First-principles data

MACE-MPA-0 (machine-learned potential) run on orthorhombic Al2NiLu [Cmcm, #63], (001) surface, 16.9 Å film finished: surface energy γ = 1.69 J/m²
PBEsol run on Zn5Te3Se2 [C2] finished: average electron effective mass = 0.08 m0
HSEsol run on monoclinic CuLaCaTe3 [P21/m, #11], (010) surface, 8.6 Å film finished: ionization energy = 5.20 eV
HLE17 run on BiInSb2Te6, As substituting for Te (next to 1 In and 2 Sb) in a sheet, 1 in 12 finished: max. atomic spin moment ms = 0.170 Bohr magnetons
r²SCAN run on Al2CoIr, (110) film, about 10 Å thick, with Cu for the outermost Al finished: near-Fermi-level density of states (DOS, window half-width ≈ 0.2 eV) = 0.369 states/eV per atom, spin polarisation of the electronic states near the Fermi level = -0.68 %, max. atomic spin moment ms = 1.586 Bohr magnetons
HSE06 run on tetragonal Ti2C [I41/amd, #141], Ru dopant on a Ti site, 1 in 16 finished: near-Fermi-level density of states (DOS, window half-width ≈ 0.4 eV) = 0.473 states/eV per atom
LDA run on cubic PdPt7 [Fm-3m, #225] finished: near-Fermi-level density of states (DOS, window half-width ≈ 0.4 eV) = 1.564 states/eV per atom
HISS run on Co2Ni2GeSi3 [Fmm2], (110) surface, 11.0 Å film finished: theoretical electronic band gap = 0.00 eV